Simulation summary

Task: estimate the r2SCAN meta-GGA result for RhTl3H6 in R-3m (no spin).
Answer: ΔE_f 0.1 eV per atom

Task: estimate the r2SCAN meta-GGA result for LaGaO2 in Pnma.
Answer: mass density 6.00 g/cm^3, decomposition energy ΔE_d (compound minus competing phases) 127 meV per atom and atomisation energy per atom 5.77 eV per atom

Q: What does r2SCAN meta-GGA give for the (221) surface of Ti2VGa in Cmcm?
A: The surface energy γ is 2.0 J/m^2.

Task: estimate the r2SCAN meta-GGA result for the (110) face of ordered Ba0.25Sr1.75TiTcO6 in P4/mmm.
Answer: surface energy γ 1.3 J/m^2